Computed values

Crystal	Case	Theory	Remark	Schottky barrier for electrons ΦBn (P away from the contact) [eV]	Schottky barrier for electrons ΦBn (P toward the contact) [eV]	φBp at the interface where P points from the electrode into the film [eV]	p-type Schottky barrier with polarisation pointing towards the interface [eV]
orthorhombic (Pca2_1) Hf0.5Zr0.5O2(001) ferroelectric capacitor with O-terminated RuO2(100) electrodes at zero bias	8 cation planes thick, ordered alloy, rutile RuO2 strained to fit the film, abrupt single-domain model, polarization counted from cubic fluorite, with 1/2 O removed and 1/2 F added for each outermost cation at its top interface, polarized away from the top interface	PBEsol on r²SCAN+rVV10 geometries	the same calculation in HSE06 missed its lab check; sensitive to spin	2.69	1.66	1.33	2.36
orthorhombic (Pca2_1) Hf0.5Zr0.5O2(111) ferroelectric capacitor with Ru(0001) electrodes at zero bias	6 cation planes thick, ordered alloy, hcp Ru strained to fit the film, abrupt single-domain model, polarization counted from cubic fluorite, with Zr in place of all the outermost cations at its top interface, polarized away from the top interface	PBEsol with a finer k-mesh on r²SCAN+rVV10 geometries	the same calculation in HSE06 missed its lab check	1.57	1.73	2.45	2.29